Simulation summary

Calculations on H3OBr in R3m with r2SCAN+D3(BJ) yield a lowest optical phonon at the zone centre (negative if imaginary) of 157.6 cm⁻¹.